formula & symmetry & system & method & remark & result \\
\hline
Al$_3$Ir & P6$_3$/mmc & V$_\text{Al}$ defect & r²SCAN & not checked against measurements; the crystal distorts easily, so it may depend on the cell & migration volume (along c) 3.0 Å³; Vineyard attempt frequency (along c) 0.12 THz; magnitude of the saddle's imaginary frequency (along c) 2.8 THz \\
amorphous indium gallium zinc oxide with an atomic ratio of In:Ga:Zn = 1:3:6 & - & O atom (bonded to 2 Ga and 1 Zn; 3.30 Å from the defect) at an O vacancy (charge +2; the missing O was bonded to 1 Ga and 3 Zn; nearest metals Zn at 2.1 Å, Ga at 2.3 Å, Zn at 2.5 Å, Zn at 2.6 Å and Zn at 3.1 Å) & LAK on r2SCAN geometries & such values missed their lab check; a learned potential made the glass; includes a lasting rearrangement of the glass & quadrupole coupling C_Q of ¹⁷O 4.00 MHz \\
COH adsorbed on Si-terminated t-MoSi$_2$(112) & - & - & rev-vdW-DF2 & - & shortest bond from adsorbate C to surface Si 1.85 Å; shortest bond from adsorbate C to surface Mo 2.37 Å; C-O bond length within the adsorbate 1.38 Å; O-H bond length within the adsorbate 0.98 Å \\
GaInO$_4$Zn & P2/m & Ag$_\text{Ga}$ defect, spin-1/2 centre with charge -1 and pseudo-Cs symmetry, Ga/Zn row-ordered structure & DD-PBE0 on HSE06 geometries & - & net spin on all the Ag atoms 0.50 electrons; net spin on all the Ga atoms 0.00 electrons; net spin on all the In atoms 0.00 electrons; net spin on all the O atoms 0.50 electrons; net spin on all the Zn atoms 0.00 electrons \\
neutral Ca atom interacting with a neutral Rh atom in vacuum & - & lowest state found, V(r)/(Z_1Z_2e²/4πε_0r) & scalar-relativistic r2SCAN & not checked against measurements & screening function (0.25 Å apart) 0.181; screening function (0.3 Å apart) 0.145; screening function (0.35 Å apart) 0.115; screening function (0.4 Å apart) 0.0912; screening function (0.45 Å apart) 0.0739; screening function (0.5 Å apart) 0.0606 \\
free-standing (111) slab of polar orthorhombic (Pca21) HfO$_2$ with 5 cation layers & - & polar axis [001], coverage of 1 H$_2$O per 45 Å² on each face, with 1 H⁺ per 45 Å² shifted from the positive face to the negative face & PBEsol on r2SCAN+rVV10 geometries & not checked against measurements; sensitive to the arrangement of H & vacuum level at the polarization's positive face minus that at its negative face 0.63 eV \\
alpha-quartz O$_2$Si & P3$_2$21 & N$_\text{O}$-F$_\text{i}$ complex, charge -1, spin 1/2, about C1 symmetry, nucleus: Si with 3 O at 1.62 to 1.63 Å and 1 N at 1.69 Å, 1.69 Å from the atom with the most spin & r2SCAN on HSE06 geometries & the isotropic part lacks core polarization & isotropic ²⁹Si hyperfine coupling a 33.5 MHz; axial ²⁹Si hyperfine coupling b (A∥ = a + 2b) -2.99 MHz \\
gaseous MnBr3 & - & - & ωB97M-V//PBE0-D3(BJ) & - & ground-state spin multiplicity 5 \\
N,N'-dimethylacetamidinate on NiAl(110) with mixed Al–Ni termination & - & 1.64 nm² cell, Me-amd: N,N'-dimethylacetamidinate & RPBE//rev-vdW-DF2 & not checked against measurements & mean formation energy per adsorbate (0.6 per nm², against CH4(g), NH3(g) and H2(g)) 5.04 eV; mean formation energy per adsorbate (1.2 per nm², against CH4(g), NH3(g) and H2(g)) 5.17 eV; mean formation energy per adsorbate (1.8 per nm², against CH4(g), NH3(g) and H2(g)) 5.21 eV; mean formation energy per adsorbate (2.4 per nm², against CH4(g), NH3(g) and H2(g)) 5.25 eV; mean formation energy per adsorbate (3.0 per nm², against CH4(g), NH3(g) and H2(g)) 5.45 eV; mean formation energy per adsorbate (3.7 per nm², against CH4(g), NH3(g) and H2(g)) 5.84 eV \\
bare C54-TiSi2(001) & - & surface Ti atom (bonded to 7 Si, and to Cl of the adsorbate; 0.1 Å above the adsorbate-free surface's top heavy atom) beside intact adsorbed AlCl3, coverage 0.64 per nm² & r2SCAN ΔSCF on r2SCAN+rVV10 geometries & its lab check passed, but had no case like this; the thin slab distorts; the surface is metastable, as it has a lower form; at best metastable, as a reacted form is lower; a bond of the surface opens & core-level Ti 2p3/2 binding-energy shift (relative to the substrate's own line) 0.68 eV; initial-state part of the Ti 2p3/2 shift (relative to the substrate's own line) 1.06 eV; final-state (screening) part of the Ti 2p3/2 shift (relative to the substrate's own line) -0.38 eV \\
Mg replacing In near the interface of an amorphous Al$_2$O$_3$ layer on amorphous In$_3$GaZn$_2$O$_8$ & - & distance from interface 1 into the amorphous In$_3$GaZn$_2$O$_8$: 2.4 Å & HISS & one site in one model; a metastable level in HSE06; the glass itself may hold the carrier; includes a wider rearrangement of the stack; the same calculation in HSE06 missed its lab check & transition level above valence band of amorphous In3GaZn2O8 (+1/0) 2.48 eV \\
H_i defect in amorphous In-Ga-Zn oxide, cation ratio In:Ga:Zn = 2:1:1 & - & mean over samples, E$_F$ = E$_{CBM}$, vs. ½H$_2$ & HSE06 (relaxed in HSE06) & a learned potential made the glass; not checked against measurements & formation energy at the most stable site (charge +1) -1.20 eV; formation energy at the most stable site (charge -1, counting only the hydride at -1) 0.72 eV \\
(Al,Ce):ZrO$_2$, tetragonal P42/nmc, 6.25% Al plus 3.12% Ce cation-site substitution with compensating vacancies on 1.56% of O sites & - & 0 GPa, Zr$_{29}$Al$_2$CeO$_{63}$ quasirandom supercell, single configuration & r²SCAN & not checked against measurements & shortest edge of the pseudocubic cell 5.091 Å; middle edge of the pseudocubic cell 5.112 Å; longest edge of the pseudocubic cell 5.238 Å \\
amorphous indium gallium zinc oxide with an atomic ratio of In:Ga:Zn = 3:1:2 & - & In atom (neighbours O at 2.09, 2.12, 2.19, 2.19, 2.25 and 2.29 Å; nearest metal Ga at 2.77 Å; 2.64 Å from the defect) at interstitial H (charge 0; as H on metal; nearest metals Zn at 1.7 Å, In at 2.6 Å, In at 2.7 Å, Zn at 3.0 Å and Ga at 3.0 Å) & HSE06 on r2SCAN geometries & a learned potential made the glass; the structure isn't a minimum in HSE06; this form is never the stable one in HSE06 & net s spin on the atom (in its PAW sphere) -0.003 electrons; net p spin on the atom (in its PAW sphere) -0.003 electrons; net d spin on the atom (in its PAW sphere) 0.000 electrons \\
gaseous GaHMe & - & name: hydrido(methyl)gallium & ωB97X-D3(BJ) & - & zero-point energy 1.105 eV; lowest harmonic wavenumber 109 cm-1; highest harmonic wavenumber 3168 cm-1 \\
bare SrO-terminated tetragonal SrTiO$_3$(001) & - & etch step Cl2(g) → Cl (on 1 O and 2 Sr) + Cl (on 2 Sr) (Cl2 breaking its Cl-Cl bond), 1.21 nm² slab cell & r2SCAN+rVV10 & not checked against measurements; no saddle was found & activation barrier (from the start of the path) 0.00 eV \\
bare W(110) & - & full inhibitor layer of octylphosphonic acid (bound by OctPO3H2 → PC8H18O3* + ½ H2), 1.48 nm² cell, 5.4 molecules per nm² & r2SCAN+rVV10 & its electronic state is in doubt; some protons have moved & fraction of the surface covered by the molecules' van der Waals spheres 1; diameter of the widest opening 0.2 Å; mean height of the molecules' top atoms above the surface 14.0 Å \\
β-Si$_3$N$_4$(0001) surface with OH and NH densities of 6.0 and 6.0 nm⁻², respectively & - & reaction Ru(dmbd)(CO)3 → Ru(dmbd)(CO)2* + CO (Ru(dmbd)(CO)3 = tricarbonyl(2,3-dimethylbutadiene)ruthenium), 1.50 nm² periodic slab, gas held at 10 Pa & transition-state theory on r2SCAN+rVV10 & this method missed its lab check on sticking probabilities; the slab has a lower form; with estimated vibrations & Arrhenius activation energy of the reaction from the adsorbed state (250 °C) 1.53 eV; log10 of the prefactor of the reaction from the adsorbed state in s⁻¹ (250 °C) 13.4; log10 of the rate constant of the reaction from the adsorbed state in s⁻¹ (250 °C) -1.3; log10 of the reverse rate constant in s⁻¹ (250 °C) 10.8; log10 of the reaction probability per collision (250 °C) -14.0 \\
corundum (Al$_2$O$_3$) & - & Cu$_\text{i}$ defect & HSE06 & a lower state may be missing; the carriers may be the host's own; this method missed its lab check on levels & emission width at 300 K (electron capture at charge +2) 0.88 eV \\
3C-CSi & F$\bar{4}$3m & N$_\text{i}$ defect, lowest-energy structure taken separately for each charge & HSE06 & not checked against measurements & change in formation energy at a hydrostatic volume change of -1.5% (charge +2, Fermi level at the valence band top) 223 meV; change in formation energy at a hydrostatic volume change of +1.5% (charge +2, Fermi level at the valence band top) -218 meV; change in formation energy at -2% biaxial strain in the (001) plane in the most favourable orientation (charge +2, Fermi level at the valence band top) 310 meV; change in formation energy at +2% biaxial strain in the (001) plane in the most favourable orientation (charge +2, Fermi level at the valence band top) -236 meV; change in formation energy at -1% strain under uniaxial stress along [110] in the most favourable orientation (charge +2, Fermi level at the valence band top) 168 meV; change in formation energy at +1% strain under uniaxial stress along [110] in the most favourable orientation (charge +2, Fermi level at the valence band top) -60 meV \\
neutral Si atom interacting with a neutral Ru atom in vacuum & - & lowest-lying state found, measured from the free-atom dissociation limit & scalar-relativistic ωB97M-V & not checked against measurements & interaction energy (0.5 Å apart) 1157.6 eV; interaction energy (0.6 Å apart) 659.8 eV; interaction energy (0.7 Å apart) 400.8 eV; interaction energy (0.8 Å apart) 251.4 eV; interaction energy (0.9 Å apart) 158.0 eV; interaction energy (1 Å apart) 97.26 eV \\
the reaction WO2Cl2(g) + 12 SiHCl3(g) → WSi2(s) + 8 SiCl4(g) + 2 SiCl3OH(g) + 5 H2(g) & - & - & rev-vdW-DF2 & this method missed its lab check, putting depositions too far uphill & electronic reaction energy -3.36 eV; reaction free energy with each gas at 1 bar (200 °C) -3.47 eV; reaction free energy with each gas at 1 bar (300 °C) -3.49 eV; reaction free energy with each gas at 1 bar (400 °C) -3.52 eV \\
CO on the Al-terminated (110) surface of Al$_3$Ta & - & - & detailed balance with unit sticking on rev-vdW-DF2 & this method missed its lab check on binding energies & log10 of the desorption rate constant in s⁻¹ (200 °C) 6.3; log10 of the desorption rate constant in s⁻¹ (300 °C) 7.9; log10 of the desorption rate constant in s⁻¹ (400 °C) 9.0 \\
gaseous AlF3(py) & - & name: trifluoro(pyridine)aluminium & ωB97X-D3(BJ) & - & zero-point energy 2.731 eV \\
amorphous In-Ga-Zn oxide (In:Ga:Zn = 5:1:3) & - & Zn atom (bonded to 4 O; 2.55 Å from the defect) at an O vacancy holding two H (charge +2; as one H on metal and a hydroxyl; the missing O was bonded to 3 In and 1 Ga; nearest metals Ga at 1.8 Å, In at 2.3 Å, In at 2.3 Å, In at 2.3 Å and In at 3.5 Å) & r²SCAN & such values missed their lab check; a learned potential made the glass & quadrupole coupling C_Q of ⁶⁷Zn 36.7 MHz; field-gradient asymmetry η 0.50 \\
Hf$_{0.5}$Zr$_{0.5}$O$_2$:Y (Pca2₁, 6.25% cation-site substitution, 1.56% of O sites vacant for charge balance) & - & (001) film, ε$_{xx}$ = ε$_{yy}$ = +2%, single SQS cell (Hf$_{15}$Zr$_{15}$Y$_2$O$_{63}$) & GGA-PBEsol & not checked against measurements & lattice constant a 5.358 Å; lattice constant b 5.151 Å; lattice constant c 5.023 Å \\
gas-phase dissociation AlMe3(SMe2)⁺ → AlMe2(SMe2) + CH3⁺ & - & - & ωB97M-V//ωB97X-D3(BJ) & not checked against measurements & dissociation energy at 0 K 5.52 eV \\
InAl7N8 & Cm & interstitial O, an ordered alloy & DD-RSH-CAM & a lower state may be missing; this method missed its lab check & lowest stable charge -2 e \\
NH/Al$_3$Sc(111), Al/Sc-terminated surface & - & slab cell with a surface area of 1.16 nm² & r2SCAN+rVV10//rev-vdW-DF2 & not checked against measurements; the surface itself rearranges & mean formation energy per adsorbate (13.8 per nm², against NH3(g) and H2(g)) -1.13 eV \\
neutral Al atom interacting with a neutral Pb atom in vacuum & - & lowest-lying state found, measured from the free-atom dissociation limit & scalar-relativistic r2SCAN & not checked against measurements & interaction energy (0.25 Å apart) 9995.7 eV; interaction energy (0.3 Å apart) 6427.7 eV; interaction energy (0.35 Å apart) 4345.2 eV; interaction energy (0.4 Å apart) 3041.1 eV; interaction energy (0.45 Å apart) 2174.3 eV; interaction energy (0.5 Å apart) 1583.8 eV \\
w-AlN:Sc with Sc at 41.7% of cation sites, filling adjacent (0001) cation layers successively & - & zero stress, Al$_{28}$Sc$_{20}$N$_{48}$ supercell, homogeneous polarization switching via the layered hexagonal phase & r2SCAN+rVV10 & this method missed its lab check; real films switch at far lower fields & intrinsic coercive field from the path's steepest slope (forward) 11.4 MV/cm; intrinsic coercive field from the path's steepest slope (backward) 11.0 MV/cm \\
amorphous indium gallium zinc oxide with an atomic ratio of In:Ga:Zn = 1:1:4 & - & O atom (bonded to 1 In and 3 Zn; 2.65 Å from the defect) at interstitial H (charge -1; as a hydroxyl; nearest metals Ga at 2.5 Å, Zn at 2.6 Å, Zn at 2.6 Å, In at 2.6 Å and Zn at 2.7 Å) & LAK on r2SCAN geometries & such values missed their lab check; a learned potential made the glass; it may ionize in a larger cell; metals trap two of the electrons, and in HSE06 such forms are almost never as stable as charge +1 & quadrupole coupling C_Q of ¹⁷O 1.82 MHz \\